According to r2SCAN, a self-supporting film (orientation (0001), thickness 3.02 nm) of molybdenum monophosphide (MoP) (P-6m2, no. 187) (conduction along [11-20] at 300 K, decomposed by atomic-sphere projection, ordered array of 5.5 oxygen adatoms per nm² on the upper face of 19 atomic layers ending in molybdenum on both sides) has a ballistic conductance projected onto the O adsorbate, normalized to the total of 0.4 %, a fraction of the ballistic conductance carried by layer 1 from the top (Mo) of 8.8 %, a fraction of the ballistic conductance carried by layer 2 from the top (P) of 0.2 %, a fraction of the ballistic conductance carried by layer 3 from the top (Mo) of 10.6 %, a fraction of the ballistic conductance carried by layer 4 from the top (P) of 0.4 % and a fraction of the ballistic conductance carried by layer 5 from the top (Mo) of 9.1 %.

At the r2SCAN level, a free-standing 0.82 nm thick (11-20) film of Cu2Al3 (P-3m1) (4 atomic layers, 300 K, current along [0001], by projection on atomic spheres) shows a proportion of the total ballistic conductance G_bal on the Al and Cu atoms of plane 1 from the top of 25.7 % and a proportion of the total ballistic conductance G_bal on the Al and Cu atoms of plane 2 from the top of 24.3 %.

According to r2SCAN, a self-supporting film (orientation (100), thickness 0.8 nm) of copper dialuminide (CuAl2) (I4/mcm, no. 140) (ordered chlorine adsorption at 3.5 atoms/nm² on the upper face of a slab of 8 atomic planes, each side ending in Al initially 1.09 Å from the Al plane beneath, conduction along [001] at 300 K, decomposed by atomic-sphere weights) has a ballistic conductance projected onto the Cl adsorbate, normalized to the total of 2.0 %, a fraction of the ballistic conductance carried by layer 1 from the top (Al) of 9.5 %, a fraction of the ballistic conductance carried by layer 2 from the top (Al) of 9.2 %, a fraction of the ballistic conductance carried by layer 3 from the top (Cu) of 23.7 %, a fraction of the ballistic conductance carried by layer 4 from the top (Al) of 8.3 % and a fraction of the ballistic conductance carried by layer 5 from the top (Al) of 7.7 %.

At the r2SCAN level, a self-supporting film (orientation (10-10), thickness 0.37 nm) of tantalum disilicide (TaSi2) (P6_222, no. 180) (atomic layers: 5, termination: Si on both faces, as-cut spacing to next Si layer: 0.66 Å, temperature: 300 K, transport direction: [1-210], projection: atomic spheres) shows a fraction of the ballistic conductance carried by layer 1 from the top (Si) of 10.2 %, a fraction of the ballistic conductance carried by layer 2 from the top (Si) of 5.2 %, a fraction of the ballistic conductance carried by layer 3 from the top (Ta) of 70.1 %, a fraction of the ballistic conductance carried by layer 4 from the top (Si) of 5.3 % and a fraction of the ballistic conductance carried by layer 5 from the top (Si) of 9.3 %.

At the r2SCAN level, a self-supporting film (orientation (001), thickness 2.85 nm) of tantalum monophosphide (TaP) (I4_1md, no. 109) (20 atomic layers thick, inequivalent surfaces, Ta termination on top, 300 K, current along the high-conductivity in-plane <100> axis, atomic-sphere projection) (remark: magnetic here, unlike the bulk, perhaps spuriously; functionals differ widely on its moments) shows a fraction of the ballistic conductance carried by layer 19 from the top (Ta) of 10.8 % and a fraction of the ballistic conductance carried by layer 20 from the top (P) of 6.9 %.

At the r2SCAN level, a self-supporting film (orientation (100), thickness 0.72 nm) of triniobium aluminide (Nb3Al) (Pm-3n, no. 223) (5 atomic layers, both faces Al/Nb-terminated, 300 K, current along the more conductive in-plane <100> axis, by projection on atomic spheres) (remark: magnetic here, unlike the bulk, perhaps spuriously; functionals differ widely on its moments) shows a proportion of the total ballistic conductance G_bal on the Al and Nb atoms of plane 1 from the top of 24.2 %, a fraction of the ballistic conductance carried by layer 2 from the top (Nb) of 15.4 % and a proportion of the total ballistic conductance G_bal on the Al and Nb atoms of plane 3 from the top of 20.9 %.

At the r2SCAN level, a free-standing [110] nanowire (d = 0.79 nm) of osmium monosilicide (OsSi) (Pm-3m, no. 221) (16-atom Os8Si8 repeat unit, axial transport at 300 K, atomic-sphere projection) (remark: magnetic here, unlike the bulk, perhaps spuriously) shows a ballistic conductance projected onto the under-coordinated atoms, normalised to the total of 99.0 %.

According to r2SCAN, a free-standing 0.62 nm thick (110) film of CoSi (P213) (12 atomic layers, both faces Si-terminated and cut 0.58 Å above the next Co/Si layer, with 3.7 O atoms/nm² adsorbed in an ordered layer on the top face, 300 K, current along [001], by projection on atomic spheres) (remark: magnetic here, unlike the bulk, perhaps spuriously; functionals differ widely on its moments) has a fraction of the ballistic conductance carried by layer 6 from the top (Si) of 0.9 %, a fraction of the ballistic conductance carried by layer 7 from the top (Si) of 1.3 %, a proportion of the total ballistic conductance G_bal on the Co and Si atoms of plane 8 from the top of 9.8 %, a fraction of the ballistic conductance carried by layer 9 from the top (Co) of 10.4 %, a fraction of the ballistic conductance carried by layer 10 from the top (Co) of 7.0 % and a proportion of the total ballistic conductance G_bal on the Co and Si atoms of plane 11 from the top of 18.7 %.

At the PBEsol level, a self-supporting film (orientation (110), thickness 1.1 nm) of nickel (Ni) (Fm-3m, no. 225) (9-layer slab at 300 K, current in the [1-10] direction, from site projections within atomic spheres) shows a ballistic conductance projected onto layer 1 from the top, normalized to the total of 11.8 %, a ballistic conductance projected onto layer 2 from the top, normalized to the total of 11.8 %, a ballistic conductance projected onto layer 3 from the top, normalized to the total of 9.5 %, a ballistic conductance projected onto layer 4 from the top, normalized to the total of 11.0 % and a ballistic conductance projected onto layer 5 from the top, normalized to the total of 11.8 %.